{"formula": "divanadium nitride (V2N)", "sg": "P-31m", "case": "F at a vacancy trap on the N sublattice, symmetry-distinct N site of lowest energy, F–V coordination number 6, vacancy creation included, F2 gas and elemental N as reservoirs", "xc": "PBEsol on rescaled r2SCAN geometries", "remark": "not checked against measurements", "solution energy E_sol excluding zero-point energy [eV]": 2.32, "solution energy with zero-point vibrational energy (ZPVE) evaluated at the r2SCAN level [eV]": 2.35}
{"formula": "niobium(IV) carbide (NbC)", "sg": "Fm-3m", "case": "Ca dopant on a Nb site, chemical potentials bounded by the elemental phases or spontaneous vacancy formation, competing compounds not considered", "xc": "r2SCAN", "remark": "not checked against measurements", "defect formation energy of dissolved Ca, Nb-rich chemical potentials, bulk Ca reference [eV]": 0.69, "defect formation energy of dissolved Ca, C-rich chemical potentials, bulk Ca reference [eV]": 0.63}
{"formula": "Mo3Al", "sg": "Pm-3n", "case": "Mg on Al's site, rich limits set by the pure elements or spontaneous vacancies, ignoring other compounds", "xc": "r2SCAN", "remark": "not checked against measurements", "defect formation energy of dissolved Mg, Mo-rich chemical potentials, bulk Mg reference [eV]": 0.91, "defect formation energy of dissolved Mg, Al-rich chemical potentials, bulk Mg reference [eV]": 1.94}
{"formula": "tungsten silicide (WSi2)", "sg": "I4/mmm", "case": "Y dopant on a Si site", "xc": "PBEsol on r2SCAN geometries", "remark": "not checked against measurements; may not be converged with the cell's size", "solution energy of Y relative to bulk Y and bulk Si [eV]": 3.54}
{"formula": "nickel disilicide (NiSi2)", "sg": "Fm-3m", "case": "C at a vacancy trap on the Ni sublattice, relative to the defect-free crystal, C adjacent to 4 Si, CH4 as C source and H2 as by-product, pure Ni as reservoir for the removed Ni", "xc": "r2SCAN", "remark": "not checked against measurements", "solution energy E_sol excluding zero-point energy [eV]": 5.74, "zero-point-corrected energy of solution ΔE_sol [eV]": 5.18}
{"formula": "zirconium disilicide (ZrSi2)", "sg": "Cmcm", "case": "Ar in an interstitial position, lowest-energy site, relative to Ar gas", "xc": "RPBE on rescaled r2SCAN geometries", "remark": "not checked against measurements", "solution energy E_sol excluding zero-point energy [eV]": 8.39, "solution energy with zero-point vibrational energy (ZPVE) evaluated at the r2SCAN level [eV]": 8.44}
{"formula": "an extra B atom in amorphous Ti38B25N37", "case": "relaxed from the largest voids, mean over sites", "xc": "PBEsol on r2SCAN geometries", "remark": "not checked against measurements; a learned potential made the glass", "incorporation energy with respect to bulk B [eV]": 0.13}
{"formula": "Ti2AlN", "sg": "P63/mmc", "case": "interstitial Zn", "xc": "optB86b-vdW on r2SCAN geometries", "remark": "not checked against measurements", "heat of solution of Zn from bulk zinc [eV]": 1.60}
{"formula": "an extra Mo atom in amorphous W2N", "case": "relaxed from the largest voids, mean over sites", "xc": "PBEsol on r2SCAN geometries", "remark": "not checked against measurements; a learned potential made the glass; an estimate, as the glass settled further at some sites", "incorporation energy with respect to bulk Mo [eV]": 0.46}
{"formula": "additional yttrium atom in the amorphous Ru70Ta30 matrix", "case": "optimized from starting points in the largest free-volume pockets, avg. over sites", "xc": "PBEsol on r2SCAN geometries", "remark": "not checked against measurements; a learned potential made the glass", "incorporation energy with respect to bulk Y [eV]": 0.89, "solution energy at the saddle point of the lowest-barrier hop, relative to bulk Y [eV]": 2.81}
{"formula": "added nickel atom in sp²-hybridized amorphous BN", "case": "in charge state +2, EF = (E_VBM + E_CBM)/2, averaged over the most favourable site per cell", "xc": "DD-PBE0 on r2SCAN geometries", "remark": "not checked against measurements; the glass is a bond-switching model; the glass settled further in some cells", "dissolution energy with respect to a free Ni atom [eV]": -1.99}
{"formula": "Al1 C1 Ta2", "sg": "P63/mmc", "case": "Bi dopant on a C site", "xc": "PBEsol on r2SCAN geometries", "remark": "not checked against measurements", "Bi impurity formation energy, referenced to bulk Bi and diamond [eV]": 10.76}
{"formula": "MoP", "sg": "P-6m2", "case": "interstitial C, most stable site, C taken from CH4 with release of H2", "xc": "PBEsol on rescaled r2SCAN geometries", "remark": "not checked against measurements", "solution energy E_sol excluding zero-point energy [eV]": 5.11, "solution energy with zero-point vibrational energy (ZPVE) evaluated at the r2SCAN level [eV]": 4.55}
{"formula": "TaN", "sg": "P-62m", "case": "interstitial B, most stable site, B taken from α-rhombohedral B", "xc": "RPBE on rescaled r2SCAN geometries", "remark": "not checked against measurements", "solution energy E_sol excluding zero-point energy [eV]": 3.09}
{"formula": "trinickel silicide (Ni3Si)", "sg": "Pm-3m", "case": "Rh dopant on a Si site, chemical potentials bounded by the elemental phases or spontaneous vacancy formation, competing compounds not considered", "xc": "RPBE on r2SCAN geometries", "remark": "not checked against measurements", "defect formation energy of dissolved Rh, Ni-rich chemical potentials, bulk Rh reference [eV]": 1.10, "defect formation energy of dissolved Rh, Si-rich chemical potentials, bulk Rh reference [eV]": 2.80}
{"formula": "TiSi2", "sg": "Fddd", "case": "Sc on Si's site", "xc": "r2SCAN", "remark": "not checked against measurements", "solution energy of Sc relative to bulk Sc and bulk Si [eV]": 1.11}